First-principles data

We ran r2SCAN+D3(BJ)-ATM on the (010) surface of K2CdO2 (Pbcn) (12.3 Å film) and found that its ionization potential is 3.57 eV.
When RhAsS (P2<sub>1</sub>3) is calculated with DSH, the calculated band gap is 1.81 eV. As measured, RhAsS (phase not stated) has a band gap of 1.2 eV.
We ran GGA-PBEsol on the Cd<sub>Zn</sub> defect in B1 ZnO (1-in-16 replacement) and found that its substitution energy is 1.03 eV.
When the neutral Va<sub>Al</sub> defect (site 1 of 2) in WAlN<sub>2</sub> (P3m1) (32 atoms per supercell) is calculated with optB86b-vdW, the density of states within about 0.4 eV of the Fermi level is 0.292 states/eV per atom.
When the Cl<sub>Se</sub> defect in NpOSe (P4/nmm) (1-in-8 replacement) is calculated with r²SCAN, the substitution energy is -2.99 eV.
We ran r²SCAN on the Ca<sub>La</sub> defect in La<sub>2</sub>ZrO<sub>5</sub> (Cmcm) (1-in-8 replacement) and found that its net spin moment of the cell is 1 μB and its largest spin moment on one atom is 0.625 μB.
We ran revTPSS on Y<sub>2</sub>AlCo<sub>3</sub> (R-3m) (remark: doubtful: it includes the strain energy of another functional's geometry) and found that its formation energy is -0.24 eV/atom.
We ran PET-OMat-S (machine-learned potential) on the Sn<sub>In</sub> defect in Cu<sub>2</sub>InBi<sub>2</sub>Se<sub>2</sub>O<sub>4</sub> (I4/mmm) (1-in-4 replacement) (remark: doubtful: it includes the strain energy of another functional's geometry) and found that its substitution energy is 0.23 eV.
When Pd2CuSn4 (R-3m) is calculated with r²SCAN, the lattice constant a is 4.304 Å, the lattice constant c is 27.22 Å, the density is 8.573 g/cm³, the mean distance to the nearest neighbour is 2.674 Å and the shortest distance between two atoms is 2.594 Å.
When an atomically thin sheet of AsSeCl (P6<sub>3</sub>mc) (thickness 1 layer) is calculated with HSE06+D3(BJ) (remark: doubtful), the electron affinity is 5.18 eV.
We ran MACE-MPA-0 (machine-learned potential) on SrIr<sub>2</sub>Si<sub>2</sub> (P4/nmm) and found that its lowest optical phonon at the zone centre (negative if imaginary) is 57.98 cm⁻¹.
When the neutral Va<sub>Sb</sub> defect in ordered Hf<sub>0.5</sub>Zr<sub>0.5</sub>Sb<sub>0.5</sub>As<sub>0.5</sub> (P6<sub>3</sub>mc) (relative to the pure elements, supercell of 32 atoms) is calculated with HSE (remark: doubtful: it includes the strain energy of another functional's geometry), the formation energy is 3.92 eV.